Simulation summary

a single W adatom on Cu(111) under 3% of biaxial tension by r²SCAN+rVV10 -> d_TS(ad–Cu), shortest, lowest-barrier hop 2.47 Å, adatom z coordinate at the saddle point of the easiest hop, with the clean surface's topmost atom at z = 0 1.90 Å, Bader partial charge at the lowest-barrier hop's transition state 0.25 e, magnitude of the adatom's Hirshfeld spin moment at the transition state of the lowest-barrier hop 3.70 μ_B